bilayer of α-In2Se3 (fourfold side down) sliding from AbBcA BaAcB to AbBcA CbBaC stacking, sites lettered from the bottom, anions in capitals
functional: r2SCAN+rVV10
remark: not checked against measurements; rough, as the gap is nearly or fully closed; a layer's own planes slip at some shifts, so it may keep its form only by symmetry
change in the potential step ΔV = V(vacuum above) − V(vacuum below): -9.9 mV
half the magnitude of the change in 2D out-of-plane polarization on switching: 0.044 pC/m
interlayer binding energy (in AbBcA BaAcB stacking): 15.72 meV/Å²
peak interlayer shear stress (out of AbBcA BaAcB stacking): 309 MPa